First-principles data

YGe3 in Cmcm, at 4 GPa by r²SCAN → D(E) averaged from about 0.2 eV below to about 0.2 eV above EF 0.277 states/eV per atom
D019 V3Sn by HSE → D(E) averaged from about 0.2 eV below to about 0.2 eV above EF 0.740 states/eV per atom
Ti2MnIr2PdAl2 in P-4m2, +1.6% biaxial strain in the (001) plane by optB88-vdW → D(E) averaged from about 0.2 eV below to about 0.2 eV above EF 0.361 states/eV per atom
Nb5Cr in Cmmm by TM (remark: doubtful: the cell isn't fully relaxed) → D(E) averaged from about 0.2 eV below to about 0.2 eV above EF 1.312 states/eV per atom
Hf3Nb2C4 in C2/m by MS-B86bl → D(E) averaged from about 0.2 eV below to about 0.2 eV above EF 0.282 states/eV per atom
Sc2GeSe in P3m1, at the lattice parameters of Sc2GeTe by LDA → D(E) averaged from about 0.2 eV below to about 0.2 eV above EF 0.575 states/eV per atom
Ti3Cu in Pm-3m, under biaxial strain of -1% in the (110) plane by rSCAN → D(E) averaged from about 0.2 eV below to about 0.2 eV above EF 1.518 states/eV per atom, mean Fermi velocity ⟨vF⟩ 1.681 10⁵ m/s
Ti3Co3GeSi2 in P-6, uniaxial strain ε = +1.5% along [0001] by r²SCAN → D(E) averaged from about 0.2 eV below to about 0.2 eV above EF 0.640 states/eV per atom, elastic strain energy 1.799 meV/atom, σ_uniaxial (tensile > 0) 3.327 GPa
LaEuNi2O6 in P4/mmm by GGA-PBEsol (remark: doubtful: the average over energy may be far from the value at the Fermi level itself, and can even change the other way) → D(E) averaged from about 0.2 eV below to about 0.2 eV above EF 0.962 states/eV per atom
LaIr2Zn2 in I4/mmm by N12 → D(E) averaged from about 0.2 eV below to about 0.2 eV above EF 0.517 states/eV per atom, polycrystalline shear modulus in the Voigt-Reuss-Hill approximation 26.48 GPa, VRH Young's modulus 74.27 GPa, stiffness matrix element C11 174.0 GPa, stiffness matrix element C12 79.12 GPa, stiffness matrix element C13 117.0 GPa
Ir3AlB in R-3m by BEEF-vdW → D(E) averaged from about 0.2 eV below to about 0.2 eV above EF 0.601 states/eV per atom
YRu2BP in Cmcm by SCAN+rVV10 → D(E) averaged from about 0.2 eV below to about 0.2 eV above EF 0.433 states/eV per atom
Ti2MoGe2Si4 in C222, under biaxial strain of +0.75% in the (100) plane by r²SCAN → D(E) averaged from about 0.2 eV below to about 0.2 eV above EF 0.293 states/eV per atom, elastic strain energy 2.006 meV/atom, average in-plane stress (tensile positive) 2.979 GPa
Sr5Pd in P4/mmm by GGA-PBEsol → D(E) averaged from about 0.2 eV below to about 0.2 eV above EF 0.905 states/eV per atom, polycrystalline shear modulus in the Voigt-Reuss-Hill approximation 8.68 GPa, VRH Young's modulus 22.46 GPa, stiffness matrix element C11 46.59 GPa, stiffness matrix element C12 -0.43 GPa, stiffness matrix element C13 10.43 GPa
Sc6MgZnO2 in Fm-3m, under biaxial strain of -0.8% in the (110) plane by HSE → D(E) averaged from about 0.2 eV below to about 0.2 eV above EF 0.405 states/eV per atom, elastic strain energy 1.577 meV/atom, average in-plane stress (tensile positive) -1.890 GPa
NbRh in Pmma by LDA → D(E) averaged from about 0.2 eV below to about 0.2 eV above EF 1.017 states/eV per atom, mean Fermi velocity ⟨vF⟩ 4.094 10⁵ m/s